Computed values

crystal & space group & functional & remark & ΔH_f [eV/atom] \\
\hline
CaGeF4 & P4/nmm & DFT (LDA) & doubtful: it includes the strain energy of another functional's geometry & -3.14 \\
Ni₄Re & I4/m & DFT-PBE & doubtful: it includes the strain energy of another functional's geometry & -0.05 \\